Q: What does PET-OMat-S (machine-learned potential) give for Cs6Pt3CP5 (space group P1) (far pair)?
A: The interaction energy of the pair (negative for attraction) is -0.002 eV.